DFT results

At the DFT (r2SCAN) level, Zr6O11 [Pmm2] shows a cell volume per atom of 11.9 Å3/atom. At the DFT (r2SCAN) level, Sc6Ba5O14 [Cmc21] shows a net magnetization of 0.00 μB/atom. At the r2SCAN+rVV10 level, Zr2CoCuSn2 [I-42d] shows a cell volume per atom of 19.2 Å3/atom. At the DFT (r2SCAN) level, the (01-11) surface of Ni2ZnGe2 [P-3m1] (no spin) shows a work function of 4.59 eV.